crystal, space group, method, formation energy [eV per atom]
monoclinic W3VO8, "C2/m, no. 12", WC, -2.2